interstitial H in amorphous In-Ga-Zn oxide (In:Ga:Zn = 4:1:1) by HISS (remark: a learned potential made the glass; not checked against measurements; some of its traps are shallow in r2SCAN, and may ionise in a larger cell) → σ[ε(+1/-1)] over samples, each charge at its lowest-energy site 0.15 eV
interstitial H in amorphous InGaZnO4 of low density (4.75 g/cm³) by HSE06 (remark: a learned potential made the glass; not checked against measurements; the RPA puts such levels lower in energy) → SD over samples of ε(+1/-1) (most stable site for each charge, hydride only at q = -1) 0.13 eV, σ[ε(+1/-1)] over samples, each charge at its lowest-energy site 0.13 eV
interstitial H in amorphous In-Ga-Zn oxide (In:Ga:Zn = 1:3:2) by r2SCAN (remark: a learned potential made the glass; not checked against measurements; the RPA puts such levels lower in energy) → SD over samples of ε(+1/-1) (most stable site for each charge, hydride only at q = -1) 0.14 eV
H interstitial in amorphous In-Ga-Zn-O (In:Ga:Zn = 1:4:1) by HISS (remark: a learned potential made the glass; not checked against measurements) → SD over samples of ε(+1/-1) (most stable site for each charge, hydride only at q = -1) 0.21 eV
V_O in amorphous In-Ga-Zn-O (In:Ga:Zn = 4:2:3 at. ratio) by DD-PBE0 (remark: a learned potential made the glass; not checked against measurements) → σ[ε(+2/0)] over samples, each charge at its lowest-energy site 0.10 eV
H interstitial in amorphous In-Ga-Zn-O (In:Ga:Zn = 2:3:1) by DD-PBE0 (remark: a learned potential made the glass; not checked against measurements) → SD over samples of ε(+1/-1) (most stable site for each charge, hydride only at q = -1) 0.10 eV
V_O defect in amorphous Ga-Zn oxide, Ga/Zn = 5/1 by HISS (remark: a learned potential made the glass; not checked against measurements) → σ[ε(+2/0)] over samples, each charge at its lowest-energy site 0.18 eV
interstitial H in amorphous In-Ga-Zn oxide (In:Ga:Zn = 3:1:1) by r2SCAN (remark: a learned potential made the glass; not checked against measurements; the RPA puts such levels lower in energy) → SD over samples of ε(+1/-1) (most stable site for each charge, hydride only at q = -1) 0.10 eV